Computed values

r²SCAN predicts that Ta substituting for Ir at the Σ3 (112)[1-10] symmetric tilt grain boundary in CsCl-type IrAl (substituting for Ir 1.4 Å from the boundary plane, one solute atom per 0.88 nm²) (remark: not checked against measurements) has an energy change on moving the solute from a substitutional site in bulk IrAl to the segregation site of -0.56 eV. HSE06 on r²SCAN geometries predicts that a Zn atom (bonded to 4 O at 1.92 to 1.97 Å) in amorphous InGaZnO_x (In/Ga/Zn molar ratio 3/1/1) (defect-free, quenched sample 5) (remark: such values missed their lab check; a learned potential made the glass; the sign means little, as η is near 1) has a QCC C_Q for Zn-67 of -8.0 MHz. PBEsol predicts that the Pd_Mg defect in rock-salt magnesium monoxide (charge +2) has a diagonal element of the isotropic on-site force-constant matrix of Pd of 37.7 eV/Å². RPBE//rev-vdW-DF2 predicts that the reaction Si3H8* → SiH3SiHSiH3* + H* on Si-terminated MnP-type RhSi(011) (axes b < a < c) precovered with 4.4 CH2CHCH2 per nm² (1.58 nm² cell) (remark: not checked against measurements; the layer rearranges into a higher form than its reference, and a lower one may exist; a pose with a barely broken bond is lower; an adsorbed state may be short-lived) has a ΔE_r (each adsorbed species calculated separately) of 1.39 eV. ωB97M-V//ωB97X-D3(BJ) gives gaseous Ru(CH3N(CH3)NH)Cl3 (remark: a ground state's spin is unsure) a 2S + 1 of the lowest-energy spin state of 1. ωB97M-V/C-PCM//B3LYP-D4 predicts that the aqueous cleavage of the Si-O bond of Si(OSiH3)(OH)2-OSiH3 (a cluster model of SiO2) by HF2⁻ (no further explicit waters, etchant at 1 mol/L, associative path) (remark: this method missed its lab check; with so few waters the barrier may be far off) has an overall free-energy barrier ΔG‡ (25 °C, largest climb from the reactants or any earlier minimum) of 38.0 kJ mol⁻¹ and a log10 of the pseudo-first-order Eyring rate constant per bond in s⁻¹ at 25 °C and 1 mol/L etchant of 6.1. PBEsol on HSE06 geometries predicts that Au on Si's site next to interstitial Cr in diamond cubic Si [Fd-3m] (charge +1, spin 1, about C3v symmetry, nucleus: Au with 4 Si at 2.36 to 2.49 Å and 1 Cr at 2.59 Å, part of the defect, 2.59 Å from the atom with the most spin) (remark: may be spin-contaminated) has a spin density integrated over the atom's Voronoi cell of -0.155 electrons. HSE06 ΔSCF on r²SCAN geometries gives an O atom (of a hydroxyl; neighbours Ga at 1.93 Å (which has 4 O), In at 2.33 Å (6 O), In at 2.60 Å (6 O); H at 0.973 Å; 0.97 Å from the defect) at interstitial H (charge +1; as a hydroxyl; nearest metals Ga at 2.4 Å, Zn at 2.7 Å, In at 2.7 Å, Ga at 2.8 Å and In at 3.2 Å) in amorphous InGaZnO_x (In/Ga/Zn molar ratio 3/2/1) (remark: a learned potential made the glass; without the cell's charged background, about 0.2 eV higher per unit of positive charge) an O 1s core-level binding energy shift relative to the O average in the defect-free film of 2.22 eV. PBEsol predicts that the Tiᵢ defect in boron nitride [F4̄3m] (neutral) (remark: from a small supercell, whose images affect the defect strongly) has an on-site force constant of Ti along the softest direction of 43.3 eV/Å², an on-site IFC of Ti (intermediate axis) of 43.3 eV/Å² and an on-site spring constant k_max of titanium in the direction of greatest stiffness of 86.5 eV/Å². HSE06 ΔSCF on r²SCAN+rVV10 geometries predicts that a Cl atom (bonded to Al; accepting an H bond from O) of intact adsorbed AlMe2Cl on hydroxylated anatase TiO2(001), with 4.7 terminal OH per nm² (coverage 0.78 per nm²) (remark: not checked against measurements; the real surface's full reconstruction is left out; at best metastable, as a reacted form is lower) has a Cl 2p3/2 BE shift from gas-phase Al(CH3)2Cl Cl bonded to Al of -1.58 eV. r²SCAN molecular dynamics predicts that a lattice Se atom given an initial recoil energy in tungsten(IV) selenide (2H polytype, bonded to 3 W, 168-atom cell at 0 K, at r2SCAN+rVV10's lattice, kicked about 3° off [11-20], 47° from pointing at a bonded neighbour, on a line that passes 0.2 Å from the Se atom 3.3 Å ahead) (remark: not checked against measurements) has an E_d (any lasting lattice damage) of 28.4 eV and a displacement threshold T_d for generating any Frenkel pair of 28.4 eV. RPBE on r²SCAN geometries predicts that gallium diffusion via vacancies in zirconium [P6₃/mmc] (on Zr's site, paired with a vacancy of Zr) (remark: the same calculation in r2SCAN missed its lab check on differences between solutes) has an E_a for diffusion, equilibrium c_v of 2.83 eV and an E_a for diffusion at constant c_v of 0.78 eV. DD-PBE0 on HSE06 geometries gives Ge_La–Ge_La in hexagonal lanthanum sesquioxide [P3̄m1] (charge -1, spin 1/2, about C1 symmetry, nucleus: O with 1 Ge at 1.82 Å and 3 La at 2.51 to 2.74 Å, 1.82 Å from the atom with the most spin) (remark: this charge is never the stable one) a ¹⁷O Fermi contact term of -51.1 MHz, a ¹⁷O anisotropic HFCC A_aniso (A∥ = A_iso + 2A_aniso) of -18.1 MHz, a C_Q(¹⁷O) of -5.33 MHz and a spin density integrated over the atom's Voronoi cell of 0.108 electrons. r²SCAN predicts that a Ga atom (bonded to 4 O; 2.90 Å from the defect) at interstitial H (charge +1; as a hydroxyl; nearest metals Ga at 2.4 Å, Ga at 2.5 Å, Ga at 2.9 Å, Ga at 2.9 Å and In at 3.4 Å) in amorphous InGaZnO_x (In/Ga/Zn molar ratio 2/3/1) (remark: not checked against measurements; a learned potential made the glass; without the cell's charged background, about 0.2 eV higher per unit of positive charge; with the core hole its sign may differ) has an initial-state Ga 1s binding energy relative to the average for gallium in the defect-free film of 0.34 eV and an initial-state contribution to the Ga 1s binding energy shift, referenced to the same atom with no defect present of 0.16 eV. DD-PBE0 on HSE06 geometries gives the W_Al defect in wurtzite aluminium nitride [P6₃mc] (charge 0, spin 3/2, about Cs symmetry, nucleus: Al with 4 N at 1.87 to 1.90 Å, 3.18 Å from the atom with the most spin, mean of 2 alike) (remark: the ground state is unsure) a quadrupole coupling constant C_Q(²⁷Al) of -2.52 MHz and a spin density integrated over the atom's Voronoi cell of 0.015 electrons. TASK on r²SCAN geometries gives Ti-doped Zn₂SnO₄ (P₄₁₂₂), 6.25% Ti_Zn, 1.5×10²¹ cm⁻³ (periodic array of neutral dopants, site beside 6 O, at the undoped r2SCAN lattice, site symmetry 2, no spin-orbit coupling) (remark: not checked against measurements) a lowest maj.-spin Ti d-level centroid in the CB, E − E_VBM of 3.37 eV, an E_min(Ti d, majority spin, CB) − E_VBM of 3.28 eV, a top of the lowest Ti d level in the majority-spin channel of the conduction band above the valence band maximum of 3.45 eV, an occupation of the lowest majority-spin Ti d state in the CB of 100 % and a Ti weight of the lowest majority-spin Ti d level in the conduction band of 84 %. r²SCAN predicts that titanium monoaluminide [P4/mmm] (L10 structure, in shear on (001) along [110], other stresses relaxed) (remark: run without spin, though a magnetic state lies lower at the highest stress; past the first instability in r2SCAN) has a volume strain ε_V under 21% applied shear strain of 3.4 %, a volume strain ε_V under 24.5% applied shear strain of 4.2 % and a volume strain ε_V under 28% applied shear strain of 5.0 %. r²SCAN+rVV10 gives a vacuum-separated HfO₂ (001) slab containing 6 cation layers and constructed from the monoclinic structure (space group P21/c) (2×1 cell, bare, doped with 1 Mg for Hf and 1 O vacancy per 53 Å² cell, dopants in the second cation layer) (remark: not checked against measurements) an average bond-vector distortion on doping, cation layer 1 counted from the dopant side of 0.78 Å, an average bond-vector distortion on doping, cation layer 2 counted from the dopant side of 0.79 Å, an average bond-vector distortion on doping, cation layer 3 counted from the dopant side of 0.24 Å, an average bond-vector distortion on doping, cation layer 4 counted from the dopant side of 0.12 Å, an average bond-vector distortion on doping, cation layer 5 counted from the dopant side of 0.07 Å and an average bond-vector distortion on doping, cation layer 6 counted from the dopant side of 0.05 Å. RPBE on rescaled rev-vdW-DF2 geometries predicts that Ir substituted for one Si atom 0.6 Å below the Si-terminated hexagonal MoSi₂(101̄1) surface (remark: the same calculation in rev-vdW-DF2 missed its lab check on pure metals) has a formation energy of substitutional Ir on the Si site (referenced to the elemental solids) of 0.89 eV and an energy of the impurity at this site relative to the same kind of site 4.5 Å deep (negative means more stable here) of -0.83 eV. LAK on r²SCAN geometries gives a Zn atom (bonded to 4 O; to 5 O without the defect; 2.45 Å from the defect) at an O vacancy holding one H (charge +1; as H on metal; the missing O was bonded to 3 In and 1 Zn; nearest metals In at 2.0 Å, In at 2.1 Å, Zn at 2.5 Å, In at 2.6 Å and Zn at 3.2 Å) in amorphous InGaZnO_x (In/Ga/Zn molar ratio 2/1/3) (remark: such values missed their lab check; a learned potential made the glass) a QCC C_Q for Zn-67 of 18.6 MHz. r²SCAN predicts that an O atom (bonded to 4 Zn at 1.94 to 2.00 Å) (the 3rd highest in coupling of 3 such) in amorphous In-Zn-O with In:Zn = 1:5 (defect-free, quenched sample 3) (remark: such values missed their lab check; a learned potential made the glass) has a ¹⁷O C_Q of 1.47 MHz and an EFG tensor asymmetry of 0.58. r²SCAN gives a near-interface Si_C defect in SiO₂/4H-SiC(11̄00) (2.1 Å into the 4H-SiC from interface 2, at a site bonded to 4 Si, Fermi level at the VBM of 4H-SiC, against Si and graphite) (remark: one site in one model; includes a wider rearrangement of the stack; its depth differs with its charge; not checked against measurements) a ΔH_f (q = +3) of 4.15 eV and a ΔH_f (q = +2) of 3.71 eV. transition-state theory on HSE06-D3(BJ)//r²SCAN+rVV10 with a ωB97M-V cluster correction gives the reaction O-H* + Ti(C5Me5)(OMe)3 → O-Ti(OMe)3* + C5Me5H (first ligand exchange) on SiO₂(101) (α-cristobalite, 4.9 single silanols/nm²) (1.63 nm² cell) (remark: r2SCAN+rVV10 missed its lab check on barriers) a base-10 log of the elementary-step rate constant, in s⁻¹, from the adsorbed initial state at 100 °C of -5.4, a base-10 log of the elementary-step rate constant, in s⁻¹, from the adsorbed initial state at 200 °C of -1.6, a base-10 log of the elementary-step rate constant, in s⁻¹, from the adsorbed initial state at 300 °C of 0.9 and a base-10 log of the elementary-step rate constant, in s⁻¹, from the adsorbed initial state at 400 °C of 2.7. optB88-vdW on rev-vdW-DF2 geometries predicts that an ordered monolayer of the carboxylic acid C9H18O2 (R-COOH → RCOO* + H*, R = octyl, H* on a surface anion) on clean α-Al₂O₃(11̄02) surface (4.11 molecules per nm², 1 per cell) (remark: this kind of calculation missed its lab check; such changes were mostly too negative) has a coating-induced work function change Δφ from the vacuum level shift under flat-band conditions of -1.45 eV. RPBE ΔSCF on r²SCAN+rVV10 geometries gives an F atom (bonded to Ta, and to Ni of the surface) of intact adsorbed TaF5 on clean NiSi(010) surface (indexed in Pnma with b as the shortest axis) (coverage 0.89 per nm²) (remark: not checked against measurements; the thin slab distorts; the surface is metastable, as it has a lower form; partly dissociated, with a bond stretched by over 18%; at best metastable, as a reacted form is lower) a ΔE_B(F 1s) + Φ(adsorbate-free surface), relative to the average over 5 F bonded to Ta in gaseous TaF₅ of -3.39 eV. HSE06 ΔSCF gives an O atom (bonded to 1 Ga at 1.89 Å and 2 In at 2.06 to 2.12 Å; 4.4 Å from the defect's centre; 4.4 Å into the amorphous InGaZnO4 from the interface) at C on O's site with added H (charge +5; 2.7 Å into the amorphous InGaZnO4 from the interface) in a stack of amorphous Al2O3 on amorphous InGaZnO4 (remark: atoms' shifts narrowly missed their lab check; one small model of the interface; includes a wider rearrangement of the stack; atoms move off their sites) a ΔBE(O 1s) vs. the interior mean of defect-free amorphous InGaZnO₄ of 0.31 eV. HSE06 gives Nb_Hf–Y_Hf in monoclinic hafnium(IV) oxide (in its lowest form at each charge) (remark: not checked against measurements) an ε(+/0) − E_v of 0.30 eV, a d(E_T − E_V)/dp, +1/0 level of -2 meV/GPa and a ∂(E_CBM − ε(+1/0))/∂P of 2 meV/GPa. HISS predicts that interstitial H near the Si₃N₄/Si(111) interface (5.4 Å into the amorphous Si3N4 from interface 1, bonded to 1 N at charge +1, bonded to 1 Si at charge -1, Fermi level at the VBM of Si, against H2 molecules) (remark: one site in one model; not checked against measurements) has a ΔH_f (q = +1) of -0.11 eV. HSE06 on r²SCAN+rVV10 geometries gives wurtzite ZnO with Ca on 8.33% of the cation sites ((0001) film at 0% biaxial strain, one quasi-random Zn44Ca4O48 cell) (remark: this method missed its lab check) a calculated VBM–CBM gap (counting any defect levels) of 2.79 eV. HSE06 gives Hf_Ga–V_O in monoclinic gallium sesquioxide (on the Ga site with 6 O neighbours at a mean 2.00 Å and the O site with 4 Ga neighbours at a mean 2.01 Å, net spin 1 μB at charge +2 and 0 μB at charge +1, in a metastable form at charge +2 and +1) (remark: one charge is never the lowest (negative U); the pair isn't bound at some charges) an ε(2+/+) − E_v of 2.28 eV and an E_c − ε(2+/+) of 1.93 eV. rev-vdW-DF2 predicts that the reaction MoO2F2* → MoO2F* + F* on Mo(110) precovered with 14.3 Al per nm² (1.12 nm² cell) (remark: this method missed its lab check on clean surfaces' barriers) has a TS energy vs. gas-phase reactant of -3.24 eV and a change in transition-state energy from the clean surface, with both energies relative to the gas of 0.36 eV. ωB97M-V/SMD//B3LYP-D4 gives the aqueous oxidation of the Si-Si bond of SiH-Si under the dimer of a nine-atom cage cut from Si(100) and capped with H (a cluster model of silicon) by peracetic acid (3 further explicit waters, etchant at 1 mol/L, multistep oxidation) (remark: this method missed its lab check; the change with temperature is unreliable) an overall free-energy barrier ΔG‡ (80 °C, largest climb from the reactants or any earlier minimum) of 119.2 kJ mol⁻¹ and a log10 of the pseudo-first-order Eyring rate constant per bond in s⁻¹ at 80 °C and 1 mol/L etchant of -4.8.